Computed values

ZrB<sub>3</sub> (P-3m1) by r2SCAN => formation energy -0.74 eV per atom
NbAs (I4<sub>1</sub>md) by r2SCAN => formation energy -0.79 eV per atom
Lu<sub>2</sub>In<sub>3</sub>P<sub>5</sub> (R3m) by r2SCAN+rVV10 => formation energy -0.78 eV per atom
Ge<sub>2</sub>SiS<sub>6</sub> (C2/c) by r2SCAN+rVV10 => formation energy -0.51 eV per atom
LaMn<sub>3</sub>AlN<sub>4</sub> (P2/m) by r2SCAN => formation energy -0.99 eV per atom
Ga<sub>3</sub>N<sub>2</sub> (I-4m2) by r2SCAN => formation energy -0.21 eV per atom
LaYGa<sub>2</sub>O<sub>6</sub> (C2/c) by r2SCAN => formation energy -2.98 eV per atom
NaSrMgBiSe (P4/nmm) by vdW-DF3-opt2 => formation energy -1.08 eV per atom
Sn(OH)Br (Pnma) by r2SCAN+rVV10 => formation energy -1.07 eV per atom
Fe<sub>5</sub>Co<sub>3</sub> (Im-3m) by r2SCAN => formation energy -0.18 eV per atom
AgScMoO<sub>5</sub> (C2/c) by r2SCAN => formation energy -2.24 eV per atom
Te<sub>2</sub>S<sub>3</sub> (P3<sub>2</sub>21) by r2SCAN+rVV10 => formation energy 0.05 eV per atom
2H-CuScO<sub>2</sub> (P6<sub>3</sub>/mmc), treated as non-magnetic by r2SCAN => formation energy -2.59 eV per atom
MnCo<sub>3</sub>Ni<sub>4</sub>Ge<sub>4</sub> (P-3m1) by r2SCAN => formation energy -0.18 eV per atom
Ca<sub>3</sub>Ru (R-3c) by r2SCAN => formation energy 0.21 eV per atom
Ba<sub>3</sub>Nb<sub>5</sub>O<sub>15</sub> (P4/mbm) by r2SCAN => formation energy -3.12 eV per atom